formula; symmetry; system; lab value; theory; calculated VBM–CBM gap [eV]
ZrICl; C2/m; sheet, 1 layer; -; revTPSS; 0.70
ordered Mg0.2Hg0.8Se; I-4m2, No. 119; -; -; HSE06; 0.42
Hg4ZnSe2Te3; R3m, No. 160; (11-20) face, 6.6 Å film; -; HISS; 1.80
Bi2Sb4O8BrCl; I4/mmm; -; -; PBEsol; 0.56
CdAs2; P21/c; (100) surface, 9.6 Å film; bulk CdAs2 (I4122): band gap = 1.0 eV (298 K); HSE12s; 1.14
Sr2Ca2SiGe3N4; Pm, No. 6; -; -; HSE06; 0.00
Ca2Pd6As3; P-62m, No. 189; (10-10) face, 6.3 Å film; -; HSEsol; 0.00
SrMgGa4; P-6m2, No. 187; -; -; HSE06; 0.00
LiTbSe2; R-3m, No. 166; -; -; HISS; 2.42
BaSbO2Cl; Cmcm, No. 63; -; -; sX-LDA; 3.52
Ag2HgSiS3Te; Cm, No. 8; (010) face, 7.9 Å film; -; r2SCAN; 1.86
Hg2Zn3Se4Te; R3m, No. 160; (010) face, 8.4 Å film; -; HSE03; 1.65